1. orthorhombic MgSnN2, N antisite on the Sn site, Δμ from equilibrium with the host's decomposition products: r²SCAN with HSE06 band edges formation energy with Fermi level in mid gap 6.51 eV
2. BaZn3(BO3)2F2 (P-3), neutral F vacancy, F-rich: r2SCAN formation energy 5.80 eV
3. rhombohedral Ba2MgGa (R3m): r²SCAN+rVV10 layer net moment 0.51 μB per formula unit, layer thickness between outermost nuclei 4.31 Å, layer strain when freed -0.5 %, layer spacing in the crystal 8.18 Å, shortest contact between layers 4.79 Å
4. tetragonal Ca7Ni4Sn13 (P4/m), (100)-oriented surface, terminated by a half layer of Ca, with Sn beneath: r2SCAN tensile surface stress averaged over directions 1.2 N/m
5. monoclinic YSbS3 (P21/m), Sb antisite on the S site, Wyckoff position 2e (0.46, 0.25, 0.33), at the chemical potential limit most favorable to the defect: r²SCAN+rVV10 with HSE06 band edges formation energy with Fermi level in mid gap 1.16 eV
6. cubic CaFe3Ti4O12 (Im-3): r²SCAN+U net magnetic moment 0.60 μB/atom
7. rhombohedral NiSc7Br12 (R-3): r²SCAN+rVV10 net magnetic moment 0.05 μB/atom
8. ZrTe1.481S0.519 (P-3m1), substitutionally disordered alloy: HSE06 least direct gap at the points calculated 0.99 eV
9. Ruddlesden–Popper Ba3Sn2O7, Cl on the O site, crystallographic site 4e, x/a = 0, y/b = 0, z/c = 0.31: HSE06 transition level above valence band (+1/0) 3.52 eV, transition level below conduction band (+1/0) 0.02 eV
10. orthorhombic Sr2ScGaO5, La on the Sr site, optimal growth conditions for forming the defect: r²SCAN with HSE06 band edges formation energy with Fermi level in mid gap -0.49 eV
11. monoclinic HfZrO4 (Pc), Ga on the Hf site paired with La on the Hf site, modeled as an ordered alloy: HSE06 (remark: the host may rearrange around Ga_Hf–La_Hf(0)) binding energy (positive if they attract) (between neutral defects) 1.67 eV
12. tetragonal Ba4Zr3TiO12 (P4/mmm), (100)-oriented surface, Zr3TiO8-terminated, with Ba4O4 beneath, from the bulk band edges: HSE06 electron affinity 3.33 eV
13. orthorhombic Sb2Se3 (Pnma), B on Sb's site, site 4c at 0.03 0.25 0.17, in the growth that favours it most: r²SCAN+rVV10 with HSE06 band edges (remark: further charges may be stable) formation energy with Fermi level in mid gap 0.90 eV
14. hexagonal CaNi2Si (P63/mmc), neutral Ni vacancy, in the nickel-rich limit: r2SCAN formation energy 0.93 eV
15. orthorhombic BaFe2O4 (Cmc21): r²SCAN+U nearest neighbours (Fe–O) 1.85 Å, nearest neighbours (Ba–O) 2.69 Å
16. wurtzite MgTe (P63mc), (10-10)-oriented surface, MgTe-terminated, with MgTe beneath, from the bulk band edges: r²SCAN+rVV10 electron affinity 3.05 eV